With transition-state theory on ωB97M-V//r2SCAN+rVV10, we obtain for the etch step (*O)3Si(OH) + HF(g) + H2O(g) → (*O)2SiF(OH) + *OH + H2O(g) (HF breaking the Si-O back bond, with H2O as the proton's relay) on hydroxylated α-cristobalite SiO2(101) with 4.9 single silanols per nm² (in-plane supercell area: 1.63 nm2) (remark: r2SCAN+rVV10 missed its lab check on barriers; the products lie above the transition state) a common logarithm of the elementary-step rate constant in s⁻¹ at 25 °C, referenced to the adsorbed state of -7.7, a common logarithm of the elementary-step rate constant in s⁻¹ at 250 °C, referenced to the adsorbed state of 0.4 and a common logarithm of the elementary-step rate constant in s⁻¹ at 600 °C, referenced to the adsorbed state of 4.7.
With transition-state theory on HSE06-D3(BJ)//r2SCAN+rVV10, we obtain for the reaction SiHCl3(g) + H* → SiHCl2* + HCl(g) (exchange with a surface group; the two bonds swap partners) at a surface Si atom on Si(111):H (computational cell spanning 1.15 nm^2) (remark: not checked against measurements) a decadic logarithm of the unimolecular rate constant (s⁻¹) for reaction of the adsorbed complex at 800 °C of 2.6 and a decadic logarithm of the unimolecular rate constant (s⁻¹) for reaction of the adsorbed complex at 1000 °C of 4.1.